DFT results

| Compound | Space group | System | Functional | Remark | Result |
|---|---|---|---|---|---|
| Hf4CoAg | P4/mmm | (101) surface, 9.1 Å film | HSE06 | - | density of states within about 0.2 eV of the Fermi level 0.618 states/eV per atom; spin polarisation near the Fermi level 1.29 % |
| AlSe | Cmcm | - | HSE06+D3 | - | calculated band gap 1.99 eV |
| Sr2BaO3 | Immm | - | r²SCAN | doubtful | hole mass (harmonic mean over directions) 0.958 m_e |
| Zn6NiIrBa2(11-20) slab | R-3m | 13.2 Å slab | r2SCAN+rVV10 | - | density of states within about 0.2 eV of the Fermi level 0.405 states/eV per atom |
| InAgPdHf | F-43m | Zn atom occupying an In lattice site (Zn_{In}), site fraction 1/8 | vdW-DF | doubtful: it includes the strain energy of another functional's geometry | substitution energy -0.33 eV |
| Ca3YIn12 | P4/mmm | - | HSE06 | doubtful | density of states within about 0.4 eV of the Fermi level 0.411 states/eV per atom |
| Al3CuY2(010) slab | Cm | 6.6 Å slab | r²SCAN | - | surface energy 1.40 J/m2 |
| Zn4FeSc | F-43m | - | PBEsol | - | lattice constant a 6.953 Å |
| SnSi11 | P31m | neutral Si monovacancy (V_{Si}) (site 5 of 5), cell size N_atoms = 36 | PBEsol | - | mean outward shift of the defect site's first shell of neighbours -0.150 Å; largest shift of a host atom 0.254 Å |
| HfBiCuS4 | Imma | neutral interstitial S (S_{i}), cell size N_atoms = 28 | optB88-vdW | - | calculated widest gap near the Fermi level 0.545 eV; calculated gap between filled and empty levels 0.545 eV |
| HgZn5Se6 | R3 | neutral Hg-on-Se antisite (site 3 of 4), 24-atom cell | DD-r2SCANH | doubtful: the moment doesn't fit the electron count, so bands are partly filled on this k-mesh | calculated widest gap near the Fermi level 1.241 eV; calculated gap between filled and empty levels 0.000 eV; net spin moment of the cell 1.5 μB; largest spin moment on one atom 0.195 μB |
| ordered MgSe0.6S0.2Te0.2 | Cm | - | PBEsol | - | energy of formation -1.19 eV/atom |